Computed values

r2SCAN molecular dynamics gives the recoil ejection of GeH2 from the surface of HF-modified H:Si0.5Ge0.5(100)-(2×1) (1.6 added HF/nm², originally one H per dimer atom) (kick along the outward normal to the group GeH2 as a whole, which has 1 Ge-Ge and 1 Ge-Si bonds to the surface and whose Ge lies 1.34 Å below the highest atom, 1.22 nm² cell at 0 K, one trajectory after a recoil of 5.498 eV) a maximum retarding force on the recoiling GeH2 fragment of 3.21 eV/Å, a height gain of the GeH2 at peak restoring force of 1.06 Å, an angle of departure from the surface normal as the recoiling GeH2 comes clear of 4 °, a lateral kinetic energy of GeH2 as it clears the surface of 0.00 eV, a rovibrational kinetic energy of GeH2 as it clears the surface of 0.03 eV and an instantaneous kinetic energy of the substrate atoms as the GeH2 breaks clear of 0.82 eV.